Formula & Functional & BDE_298 [kJ/mol] \\
\hline
gas-phase reaction MnCp(CO)2(N2) → MnCp(CO)(N2) + CO & CCSD(T)//PBE0-D3(BJ) & 197.7 \\